HfZrO4 (space group Pc), La on Hf's site next to Ti on Hf's site, polar orthorhombic phase, Hf and Zr in alternate (001) planes, charge 0, spin 1/2, about C1 symmetry, nucleus: Zr with 7 O at 2.03 to 2.24 Å, 3.21 Å from the atom with the most spin | DD-PBE0 on HSE06 geometries (remark: hardly checked against measurements for such a metal; a lower, rearranged state exists; the isotropic part lacks core polarization) | b(⁹¹Zr) (axial hf coupling, A∥ = a + 2b) -0.32 MHz
m-ZrO$_{2}$, Y–F defect pair (Y$_{Zr}$–F$_{O}$), charge -1, spin 1/2, on the O site with 3 Zr at a mean 2.09 Å, about C1 symmetry, nucleus: Zr with 6 O at 2.09 to 2.30 Å and 1 F at 2.18 Å, with the most spin | PBEsol on HSE06 geometries (remark: hardly checked against measurements for such a metal; the orbital term is left out, and may be large; the isotropic part lacks core polarization) | b(⁹¹Zr) (axial hf coupling, A∥ = a + 2b) -8.74 MHz
zircon-type ZrSiO$_{4}$, vacancy–P defect pair (v$_{Zr}$–P$_{Si}$), charge 0, spin 1/2, about C1 symmetry, nucleus: Zr with 8 O at 2.12 to 2.28 Å, 4.22 Å from the atom with the most spin | PBEsol on HSE06 geometries (remark: this charge is never the stable one; the isotropic part lacks core polarization) | b(⁹¹Zr) (axial hf coupling, A∥ = a + 2b) -0.20 MHz
alpha-Al2O3 (space group R-3c), Ca on Al's site next to Zr on Al's site, charge +2, spin 1, about C1 symmetry, nucleus: Zr with 6 O at 2.00 to 2.10 Å, part of the defect, 5.35 Å from the atom with the most spin | HSE06 (remark: the isotropic part lacks core polarization) | b(⁹¹Zr) (axial hf coupling, A∥ = a + 2b) -0.05 MHz